Computed values

Q: What does r2SCAN+rVV10 give for a single In atom adsorbed at a close-packed step of Ir(100)?
A: The distance to the nearest Ir atom at the step's foot is 2.79 Å, the AIM atomic charge at the step's foot is 0.66 e and the magnitude of the Hirshfeld spin moment at the step's foot is 0.00 μB.